{"formula": "barium strontium arsenide (BaSr2As4)", "sg": "Fdd2", "case": "absolute temperature 600 K", "xc": "r²SCAN+rVV10", "frequency below which heat is carried in 100 nm grains (50%) [cm-1]": 36, "frequency below which heat is carried in 100 nm grains (90%) [cm-1]": 84}
{"formula": "aluminum oxide (Al2O3)", "sg": "C2/m", "case": "absolute temperature 600 K", "xc": "DFT-r2SCAN", "frequency below which heat is carried in 100 nm grains (50%) [cm-1]": 150, "frequency below which heat is carried in 100 nm grains (90%) [cm-1]": 552}
{"formula": "BaSc2S4", "sg": "Cmcm", "case": "at 600 K", "xc": "DFT-r2SCAN", "frequency below which heat is carried in 100 nm grains (50%) [cm-1]": 73, "frequency below which heat is carried in 100 nm grains (90%) [cm-1]": 214}
{"formula": "paulmooreite (Pb2As2O5)", "case": "absolute temperature 300 K", "xc": "DFT-r2SCAN", "frequency below which heat is carried in 100 nm grains (50%) [cm-1]": 27, "frequency below which heat is carried in 100 nm grains (90%) [cm-1]": 145}
{"formula": "magnesium nickel oxide (Mg2NiO4)", "sg": "Imma", "case": "absolute temperature 600 K", "xc": "r²SCAN+U", "frequency below which heat is carried in 100 nm grains (50%) [cm-1]": 130, "frequency below which heat is carried in 100 nm grains (90%) [cm-1]": 348}
{"formula": "MnTiO3", "sg": "R3c", "case": "at 600 K", "xc": "r²SCAN+U", "frequency below which heat is carried in 100 nm grains (50%) [cm-1]": 98, "frequency below which heat is carried in 100 nm grains (90%) [cm-1]": 303}
{"formula": "AgSnO5P", "sg": "C2/c", "case": "absolute temperature 300 K", "xc": "DFT-r2SCAN", "frequency below which heat is carried in 100 nm grains (50%) [cm-1]": 92, "frequency below which heat is carried in 100 nm grains (90%) [cm-1]": 279}
{"formula": "ordered Y2Te0.5Se2.5", "sg": "C2/m", "case": "absolute temperature 300 K", "xc": "r²SCAN+rVV10", "frequency below which heat is carried in 100 nm grains (50%) [cm-1]": 61, "frequency below which heat is carried in 100 nm grains (90%) [cm-1]": 140}
{"formula": "barium silver scandium telluride (BaAgScTe3)", "sg": "P2_1/m", "case": "absolute temperature 300 K", "xc": "r²SCAN+rVV10", "frequency below which heat is carried in 100 nm grains (50%) [cm-1]": 37, "frequency below which heat is carried in 100 nm grains (90%) [cm-1]": 109}
{"formula": "PdTi2S6", "sg": "P-1", "case": "at 300 K", "xc": "r²SCAN+rVV10", "frequency below which heat is carried in 100 nm grains (50%) [cm-1]": 89, "frequency below which heat is carried in 100 nm grains (90%) [cm-1]": 218}
{"formula": "silver chromium zirconium sulfide (AgCrZrS4)", "sg": "P2/m", "case": "absolute temperature 300 K", "xc": "DFT-r2SCAN", "frequency below which heat is carried in 100 nm grains (50%) [cm-1]": 126, "frequency below which heat is carried in 100 nm grains (90%) [cm-1]": 256}
{"formula": "IrSbSe4", "sg": "C2/m", "case": "absolute temperature 600 K", "xc": "r²SCAN+rVV10", "frequency below which heat is carried in 100 nm grains (50%) [cm-1]": 66, "frequency below which heat is carried in 100 nm grains (90%) [cm-1]": 122}
{"formula": "Cs2RbV3F12", "sg": "P-1", "case": "at 300 K", "xc": "r²SCAN+U", "frequency below which heat is carried in 100 nm grains (50%) [cm-1]": 105, "frequency below which heat is carried in 100 nm grains (90%) [cm-1]": 414}
{"formula": "TbCuB5O10", "sg": "Ibam", "case": "at 600 K", "xc": "DFT-r2SCAN", "frequency below which heat is carried in 100 nm grains (50%) [cm-1]": 126, "frequency below which heat is carried in 100 nm grains (90%) [cm-1]": 734}
{"formula": "barium aluminum nitride (Ba3Al2N4)", "sg": "Pnna", "case": "absolute temperature 600 K", "xc": "DFT-r2SCAN", "frequency below which heat is carried in 100 nm grains (50%) [cm-1]": 254, "frequency below which heat is carried in 100 nm grains (90%) [cm-1]": 443}
{"formula": "Al2CS", "sg": "P-4m2", "case": "absolute temperature 600 K", "xc": "DFT-r2SCAN", "frequency below which heat is carried in 100 nm grains (50%) [cm-1]": 180, "frequency below which heat is carried in 100 nm grains (90%) [cm-1]": 308}
{"formula": "ScKTeSe", "sg": "R3m", "case": "absolute temperature 600 K", "xc": "r²SCAN+rVV10", "frequency below which heat is carried in 100 nm grains (50%) [cm-1]": 69, "frequency below which heat is carried in 100 nm grains (90%) [cm-1]": 147}
{"formula": "Al2MnAsO8", "sg": "Cmmm", "case": "absolute temperature 600 K", "xc": "r²SCAN+U", "frequency below which heat is carried in 100 nm grains (50%) [cm-1]": 162, "frequency below which heat is carried in 100 nm grains (90%) [cm-1]": 399}
{"formula": "intermetallic MgZrRhAl", "sg": "F-43m", "case": "absolute temperature 600 K", "xc": "DFT-r2SCAN", "frequency below which heat is carried in 100 nm grains (50%) [cm-1]": 84, "frequency below which heat is carried in 100 nm grains (90%) [cm-1]": 196}
{"formula": "ordered In0.5Al0.5N", "sg": "I-42d", "case": "absolute temperature 600 K", "xc": "DFT-r2SCAN", "frequency below which heat is carried in 100 nm grains (50%) [cm-1]": 96, "frequency below which heat is carried in 100 nm grains (90%) [cm-1]": 319}
{"formula": "Co2AsO4Cl", "sg": "P2_1/m", "case": "absolute temperature 600 K", "xc": "r²SCAN+U", "frequency below which heat is carried in 100 nm grains (50%) [cm-1]": 61, "frequency below which heat is carried in 100 nm grains (90%) [cm-1]": 188}
{"formula": "lithium barium antimonide (LiBaSb)", "sg": "P6_3/mmc", "case": "absolute temperature 300 K", "xc": "r²SCAN+rVV10", "frequency below which heat is carried in 100 nm grains (50%) [cm-1]": 58, "frequency below which heat is carried in 100 nm grains (90%) [cm-1]": 89}
{"formula": "calcium aluminum arsenide (Ca3Al2As4)", "sg": "Pnnm", "case": "absolute temperature 300 K", "xc": "DFT-r2SCAN", "frequency below which heat is carried in 100 nm grains (50%) [cm-1]": 82, "frequency below which heat is carried in 100 nm grains (90%) [cm-1]": 179}
{"formula": "Sc2Te5O13", "sg": "P-1", "case": "absolute temperature 600 K", "xc": "r²SCAN+rVV10", "frequency below which heat is carried in 100 nm grains (50%) [cm-1]": 41, "frequency below which heat is carried in 100 nm grains (90%) [cm-1]": 213}